{"compound": "HfTiSe2Te2", "space_group": "P2/m", "method": "rVV10", "shortest Hf nearest-neighbour distance [Å]": 2.692, "longest Hf–neighbour distance in the first coordination sphere [Å]": 2.891}
{"compound": "HfZrSe2Te2", "space_group": "C2/m", "method": "r2SCAN+D3(BJ)", "shortest Hf nearest-neighbour distance [Å]": 2.668, "longest Hf–neighbour distance in the first coordination sphere [Å]": 2.870}